DFT (r2SCAN) gives an O atom (bonded to 2 In and 2 Ga; 3.00 Å from the defect) at an O vacancy (charge 0; the missing O was bonded to 1 In, 1 Ga and 1 Zn; nearest metals In at 1.4 Å, Ga at 1.6 Å, Zn at 2.3 Å, Zn at 2.8 Å and Zn at 3.0 Å) in a-InGaZnO4 (remark: not checked against measurements; a learned potential made the glass; with the core hole its sign may differ) an O 1s BE shift (initial state only) vs. mean O BE of the defect-free film of 0.01 eV and an O 1s BE shift (initial state only, same atom, defective minus pristine) of 0.11 eV.
r2SCAN on HSE06 geometries gives Al_Si–N_O in quartz (SiO2) in P3_221, no. 154 (charge +1, spin 1/2, about C1 symmetry, nucleus: Si with 3 O at 1.59 to 1.63 Å and 1 N at 1.82 Å, 1.82 Å from the atom with the most spin) (remark: the isotropic part lacks core polarization) a Si-29 contact hyperfine constant of 22.0 MHz and an anisotropic part b of the silicon-29 hyperfine interaction (where A∥ = a + 2b) of -1.07 MHz.